Calculated properties

* As3 In7 N1 P3 [No. 44], +1.5% (001) biaxial strain: SevenNet-l3i5+D3(BJ) (machine-learned potential) atomic volume 25.2 Å3/atom
* Ni1 Pt3 Si2 V2 [No. 6]: r2SCAN magnetic moment per atom 0.49 μ_B/atom
* Ir3 Mn1 N1 [No. 221], in the unit cell of Ir$_{3}$CdN: PBE calculated E$_{gap}$ 0.00 eV
* Al3 As2 Ga3 P1 Sb3 [No. 157], ordered P31m structure with 67% unlike-atom pairs: PBE calculated E$_{gap}$ 0.17 eV
* ordered Cd$_{0.625}$Zn$_{0.375}$Te [No. 8]: PBE+D3 atomic volume 32.7 Å3/atom
* NiAs-type PtSb [P63/mmc], +2% biaxial strain in the (11-20) plane: PET-OMAD-S (machine-learned potential) (remark: without LO-TO splitting) highest phonon wavenumber at q = 0 (without LO–TO splitting) 160 cm-1
* Al5 As5 In2 Sb2 [No. 8], in the unit cell of Ga$_{2}$Al$_{5}$As$_{5}$Sb$_{2}$: PBEsol (remark: without LO-TO splitting) highest phonon wavenumber at q = 0 (without LO–TO splitting) 375 cm-1
* ordered Zr$_{0.5}$Ti$_{0.5}$Si [No. 187]: r2SCAN (remark: doubtful) ⟨v$_{F}$⟩ 3.923 10⁵ m/s
* trititanium aluminide [No. 139]: PBEsol ρ 4.379 g/cc, nearest-neighbor distance averaged over all atoms 2.780 Å, unit-cell parameter a 3.931 Å, c-axis length 8.371 Å, average distance from the Ti site to its 12 nearest neighbors 2.841 Å; vs lab value: Ti3Al (P63/mmc): density 4.2 g/cm³
* Cr1 K1 O3 Sr1 [No. 64]: PBE+U formation energy per atom -2.29 eV/atom
* anatase-type ZrO2 [I41/amd]: rigid-ion Morse (force field) B$_{0}$ 201 GPa; vs lab value: ZrO2 (ZrO2 type, 7-coordinated, P21/c): bulk modulus 210 GPa
* C15 ZrMo$_{2}$, uniaxial strain ε = -1.6% along [110]: PET-OMAD-S (machine-learned potential) strain energy 1.746 meV atom⁻¹, uniaxial stress (tension positive) -1.936 GPa
* ordered Ba$_{0.5}$Sr$_{0.5}$TaO$_{3}$ [No. 123]: LDA D(E$_{F}$) 0.226 states/eV per atom
* Al8 Ca1 La1 [No. 65]: PBEsol electronic DOS in a window of about ±0.2 eV centered on the Fermi energy 0.483 states/eV per atom
* Mo1 Ta1 W2 [No. 10]: WC electronic DOS in a window of about ±0.2 eV centered on the Fermi energy 0.380 states/eV per atom, ⟨v$_{F}$⟩ 7.763 10⁵ m/s
* Mo2 Na1 O4 [No. 227]: PBEsol (remark: not the ground state) formation energy per atom -1.64 eV/atom